According to HSE, Al3BAsP3 (space group Cm, monoclinic) (remark: doubtful: it includes the strain energy of another functional's geometry) has a mixing energy relative to Al3BAs4 and Al3BP4 in the Cm structure of -26.30 meV per atom.